DFT results

YGa₃(0001) slab [P6₃/mmc], film 4.5 angstroms in thickness | GGA-PBEsol | workfunction: 3.77 eV
Sn₂Si₂S₂TeSe₅, two-dimensional structure | GGA-PBE (remark: doubtful) | workfunction: 5.32 eV